Compound; Symmetry; Functional; Electronic DOS in a window of about ±0.4 eV centered on the Fermi energy [states/eV per atom]; Largest single-site spin moment (m_max) [Bohr magnetons]
NdLaCo10; Pmmm; GGA-PBE; 2.076; 2.662